[PBEsol] Ga2ScN3 (Imm2) (remark: without LO-TO splitting): highest zone-center phonon frequency = 635 cm-1
[r2SCAN] Al3AsSb2 (I-4m2), (001) biaxial strain, ε = -3.6%: energy relative to the unstrained cell = 23.01 meV/atom, mean in-plane stress, positive in tension = -3.922 GPa
[HSE06] Ti4As5 (I4/m): formation energy = -0.85 eV/atom
[PET-MAD-S 1.6+D3(BJ) (machine-learned potential)] Hg3Cd2STe4 (Cm): formation energy = -0.34 eV/atom
[mBEEF] AlRbBr6 (P1): calculated band gap = 2.81 eV
[PBEsol] MgNaRbO2 (C2/c), (001) biaxial strain, ε = +3%: calculated smallest direct gap = 2.491 eV
[HSE06] LaV2CoIr (Cmcm): formation energy = -0.18 eV/atom
[HSEsol] SnTiGe2O8 (Imm2): calculated band gap = 3.39 eV
[optB86b-vdW] Pb2Mn (I4/mcm), sheared by +4.5% between the [110] and [001] axes: net magnetic moment = 0.00 μB/atom
[HSE06+D3] Pb2CdI6 (P-31m), -0.75% biaxial strain in the (0001) plane: calculated band gap = 3.16 eV
[mBEEF] Si2N2O (Cmc21), +4.5% biaxial strain in the (001) plane: energy relative to the unstrained cell = 59.34 meV/atom, mean in-plane stress, positive in tension = 17.79 GPa
[LDA] AlIn4AgSe8 (P-42m) (remark: doubtful: the gap is so narrow that the bands may be inverted): hole mass (harmonic mean over directions) = 0.881 m_e